{"compound": "adsorbate-free Mo(110)", "system": "recoil ejection of Mo from the surface, primary knock-on atom: outermost Mo with 10 Mo–Mo bonds to the surface, 8.041 eV along the outward normal, 0.84 nm² simulation cell, 0 K, one trajectory", "method": "r²SCAN molecular dynamics", "E_kin,⊥ of the Mo atom at 14.4 fs [eV]": 7.04, "E_kin,⊥ of the Mo atom at 26.79 fs [eV]": 5.90, "E_kin,⊥ of the Mo atom at 43.26 fs [eV]": 4.61, "E_kin,⊥ of the Mo atom at 62.05 fs [eV]": 3.47, "E_kin,⊥ of the Mo atom at 80.08 fs [eV]": 2.58, "E_kin,⊥ of the Mo atom at 105.96 fs [eV]": 1.68}